DFT results

## elpasolite CeCs2F6Na
r2SCAN+U results
shortest Ce–F bond length: 2.29 Å
shortest Na–F bond length: 2.31 Å
shortest Cs–F bond length: 3.25 Å

## K3PaSr2Te6 (space group C2/m, monoclinic)
r2SCAN+rVV10 results
shortest Pa–Te bond length: 3.03 Å
shortest Sr–Te bond length: 3.31 Å
shortest K–Te bond length: 3.45 Å

## F3FrHg (space group Pm-3m, cubic)
r2SCAN results
shortest Hg–F bond length: 2.31 Å
shortest Fr–F bond length: 3.26 Å

## SmRh (space group Pm-3m)
r2SCAN results
shortest Sm–Rh bond length: 3.01 Å

## As4BaFe4Na (space group Cmmm, orthorhombic)
r2SCAN results
shortest Fe–As bond length: 2.43 Å
shortest Na–As bond length: 3.27 Å
shortest Ba–As bond length: 3.34 Å

## Li6Au5Cd (space group Immm)
r2SCAN results
shortest Li–Au bond length: 2.63 Å
shortest Li–Cd bond length: 2.78 Å

## AlLa2Ni2Zn3 (space group Cm, monoclinic)
r2SCAN results
shortest Ni–Al bond length: 2.49 Å
shortest Ni–Zn bond length: 2.52 Å
shortest La–Ni bond length: 2.58 Å

## MgSnYb (space group P-62m, hexagonal)
r2SCAN results
shortest Mg–Sn bond length: 2.92 Å
shortest Yb–Sn bond length: 3.23 Å

## AsZr2 (space group I4/mmm, tetragonal)
r2SCAN results
shortest Zr–As bond length: 2.78 Å
NN Zr–Zr separation: 2.79 Å

## TiNi6Ge (space group P4/mmm)
r2SCAN results
shortest Ni–Ge bond length: 2.50 Å
NN Ni–Ni separation: 2.50 Å
shortest Ti–Ni bond length: 2.52 Å

## MnS2 (space group Fd-3m)
r2SCAN results
shortest Mn–S bond length: 2.35 Å

## LaZnSbO (space group R-3m)
r2SCAN results
shortest La–O bond length: 2.31 Å
shortest Zn–Sb bond length: 2.62 Å

## Au2RhY (space group P4/mmm, tetragonal)
r2SCAN results
NN Au–Au separation: 2.89 Å
shortest Y–Rh bond length: 2.89 Å

## F3Li2MnO (space group P41, tetragonal)
r2SCAN+U results
shortest Li–F bond length: 1.86 Å
shortest Mn–O bond length: 1.86 Å

## Ag4MgSr2Zn3 (space group P-4m2, tetragonal)
r2SCAN results
shortest Ag–Zn bond length: 2.63 Å
shortest Mg–Ag bond length: 2.75 Å
shortest Sr–Zn bond length: 3.39 Å

## O5PuSrZn (space group C2/c, monoclinic)
r2SCAN+U results
shortest Zn–O bond length: 1.93 Å
shortest Pu–O bond length: 1.98 Å
shortest Sr–O bond length: 2.45 Å